monoclinic LaSeS (Cm)
functional: r²SCAN+D4
remark: doubtful: it includes the strain energy of another functional's geometry
energy of mixing from LaSe2 and LaS2 in the Immm structure: 16.35 meV/atom

orthorhombic ordered LaSe0.5S1.5 (Imm2)
functional: sX-LDA
remark: doubtful: it includes the strain energy of another functional's geometry
energy of mixing from LaSe2 and LaS2 in the Immm structure: -10.64 meV/atom